* Cu3CoNi2P3 (Amm2): PBEsol DOS at the Fermi level 0.526 states/eV per atom
* Fe2Co3Ni3 (Pmmm): PBEsol DOS at the Fermi level 0.853 states/eV per atom, spin polarisation near the Fermi level -60.55 %, highest spin moment of any atom 2.700 Bohr magnetons
* Co3InN (Pm-3m): AM05 DOS at the Fermi level 0.668 states/eV per atom, spin polarisation near the Fermi level -26.12 %, highest spin moment of any atom 0.842 Bohr magnetons
* FeCoNi (I4mm), under an applied pressure of 12 GPa: PBE DOS at the Fermi level 1.198 states/eV per atom, mean Fermi velocity ⟨vF⟩ 2.544 10⁵ m/s, spin polarisation near the Fermi level -68.97 %, highest spin moment of any atom 2.472 Bohr magnetons
* BiVO4 (P-4m2): rev-vdW-DF2 DOS at the Fermi level 0.293 states/eV per atom
* Si2CGe (R3m), -3% [0001] uniaxial strain: PBE DOS at the Fermi level 0.194 states/eV per atom, mean Fermi velocity ⟨vF⟩ 6.377 10⁵ m/s, strain energy Es 7.920 meV atom⁻¹, uniaxial stress (tension positive) -5.811 GPa
* CrFeZnAl (P4mm): PBE DOS at the Fermi level 0.580 states/eV per atom, mean Fermi velocity ⟨vF⟩ 2.386 10⁵ m/s, spin polarisation near the Fermi level -49.58 %, highest spin moment of any atom 2.712 Bohr magnetons
* beta-WC: revPBE DOS at the Fermi level 0.548 states/eV per atom
* EuPtAlGa2 (Imm2): r2SCAN DOS at the Fermi level 0.521 states/eV per atom, spin polarisation near the Fermi level 31.35 %, highest spin moment of any atom 6.721 Bohr magnetons
* Al (Fm-3m), -3.6% biaxial strain in the (110) plane: PBEsol DOS at the Fermi level 0.384 states/eV per atom, mean Fermi velocity ⟨vF⟩ 14.71 10⁵ m/s, avg. in-plane stress (+ = tension) -5.020 GPa
* Pb2HfNbO6 (R3m), under an applied pressure of 9 GPa: PBE DOS at the Fermi level 0.423 states/eV per atom, enthalpy with the P4/mmm phase taken as zero 5.12 meV atom⁻¹
* HfTiC2 (Pmmn): PBEsol+D3(BJ) DOS at the Fermi level 0.142 states/eV per atom
* NbSnS2Se2 (P-6m2), under an applied pressure of 6 GPa: PBE+D3(BJ) DOS at the Fermi level 0.433 states/eV per atom
* Pb2CGe (R3m): SCAN DOS at the Fermi level 0.236 states/eV per atom, mean Fermi velocity ⟨vF⟩ 8.465 10⁵ m/s
* SiIn (Fm-3m): PBE DOS at the Fermi level 0.516 states/eV per atom, mean Fermi velocity ⟨vF⟩ 12.00 10⁵ m/s
* ScAg4 (I4/m), lattice parameters set to ScCd4 values: PBEsol DOS at the Fermi level 0.501 states/eV per atom
* MoReSe4 (P-6m2): LDA DOS at the Fermi level 0.855 states/eV per atom, highest spin moment of any atom 0.000 Bohr magnetons
* RhCo (P-6m2), +0.5% biaxial strain in the (11-20) plane: PBE DOS at the Fermi level 1.013 states/eV per atom, mean Fermi velocity ⟨vF⟩ 3.773 10⁵ m/s, spin polarisation near the Fermi level -31.42 %, highest spin moment of any atom 1.966 Bohr magnetons, strain energy Es 0.827 meV atom⁻¹, avg. in-plane stress (+ = tension) 2.163 GPa
* TiMo (Cmmm), under an applied pressure of 8 GPa: LDA DOS at the Fermi level 0.986 states/eV per atom, mean Fermi velocity ⟨vF⟩ 5.263 10⁵ m/s
* PbSnCS (P3m1): LDA DOS at the Fermi level 0.075 states/eV per atom, elastic modulus C11 171.1 GPa, elastic modulus C12 52.73 GPa, elastic modulus C13 11.05 GPa, elastic modulus C33 31.58 GPa, elastic modulus C44 -18.01 GPa
* CoNi3Ge4 (R3): LDA DOS at the Fermi level 0.601 states/eV per atom
* HfTaC2 (R-3m): WC DOS at the Fermi level 0.283 states/eV per atom, mean Fermi velocity ⟨vF⟩ 7.986 10⁵ m/s
* CoNi3Sn4 (R3): AM05 DOS at the Fermi level 0.557 states/eV per atom
* Ta2MoHg (Fm-3m): LDA (remark: doubtful) DOS at the Fermi level 0.281 states/eV per atom, mean Fermi velocity ⟨vF⟩ 2.462 10⁵ m/s